Computed values

| Formula | Case | Method | Valence band maximum below the vacuum level [eV] |
|---|---|---|---|
| R-phase BiFeO3(11-20) | top layer O, then O and O, from the bulk band edges | r2SCAN+U | 6.73 |